First-principles data

layered hexagonal (held flat) Al0.67Sc0.33N with B on 16.7% of the cation sites, clamped to the wurtzite phase's (0001) plane at +2% biaxial strain, one quasi-random Al24Sc16B8N48 cell / DFT (LDA) (remark: not checked against measurements) / energy above the wurtzite film: 192.7 meV per formula unit